Crystal & Space group & Theory & Remark & Net moment [μB/atom] \\
\hline
Cs2TlVF6 & Fm-3m, cubic & DFT-r2SCAN & the magnetic order is undecided & 0.2 \\
CdZnCl4 & Fd-3m, cubic & r2SCAN+rVV10 & - & 0.0 \\
RaAg2CdSb2 & P2_1/m, monoclinic & r2SCAN+rVV10 & - & 0.0 \\
coesite (SiO2) & - & r2SCAN0 & - & 0.0 \\
CaFeO2(OH) & P-3m1, trigonal & r2SCAN+rVV10 & - & 0.0 \\
Li2MoTcO6 & R3 & r2SCAN+U & - & 0.0 \\
Cs3Rb3SeS2 & P-62m & r2SCAN+rVV10 & - & 0.0 \\
Sc2Pt3Sn3 & P6_3/mcm, hexagonal & DFT-r2SCAN & - & 0.0 \\
EuO2H & R-3m, rhombohedral & DFT-PBE & - & 1.5 \\
Li5BrCl4 & R-3m, rhombohedral & DFT-PBE & - & 0.0 \\
LiCaRu2P2 & P4mm, tetragonal & DFT-r2SCAN & - & 0.0 \\
CaMgTl2 & Fm-3m, cubic & DFT-r2SCAN & - & 0.0 \\